Simulation summary

crystal  space group  system  method  remark  result
BAs  F-43m  90° Shockley partial, Burgers vector 1/6⟨112⟩, line along ⟨110⟩, glide plane (111), core structure: glide set, with the single-period reconstruction, dipole array with cores 16 Å apart  dielectric-dependent r2SCAN hybrid on r2SCAN geometries  the same calculation in HSE06 missed its lab check; the cell has little or no gap, so it may not be converged; an electronic state is unsure; bands overlap or are partly filled  highest occupied level relative to the bulk VBM, over both cores (bulk band gap 1.9 eV) 0.02 eV; E$_{LUMO}$ − E$_{VBM}$(bulk), lowest over both cores (bulk E$_{g}$ = 1.9 eV) 0.22 eV
ZnSe  No. 216  Frank partial bounding an extrinsic stacking fault, partial with b = 1/3⟨111⟩ bounding a (111) stacking fault, ξ ∥ ⟨110⟩, lowest-energy core of those found, dipole supercell with cores 20 Å apart  HSE06 on r2SCAN geometries  this method missed its lab check  highest occupied level relative to the bulk VBM, over both cores (bulk band gap 2.42 eV) 0.64 eV; E$_{LUMO}$ − E$_{VBM}$(bulk), lowest over both cores (bulk E$_{g}$ = 2.42 eV) 2.22 eV
Si  Fd-3m  90° Shockley partial, Burgers vector 1/6⟨112⟩, line along ⟨110⟩, glide plane (111), core structure: glide set, with the double-period reconstruction, dipole array with cores 19 Å apart  HSE06 on r2SCAN geometries  this method missed its lab check; may be wrong, to judge by measurements  topmost filled level measured from the top of the bulk valence band, at a bulk gap of 1.15 eV 0.09 eV; lowest unoccupied state above the bulk valence band maximum, for a bulk band gap of 1.15 eV 0.97 eV
GaSb  No. 216  intrinsic Frank partial, partial with b = 1/3⟨111⟩ bounding a (111) stacking fault, ξ ∥ ⟨110⟩, lowest-energy core of those found, dipole supercell with cores 18 Å apart  dielectric-dependent r2SCAN hybrid on r2SCAN geometries  the same calculation in HSE06 missed its lab check  highest occupied level relative to the bulk VBM, over both cores (bulk band gap 0.7 eV) 0.05 eV; E$_{LUMO}$ − E$_{VBM}$(bulk), lowest over both cores (bulk E$_{g}$ = 0.7 eV) 0.59 eV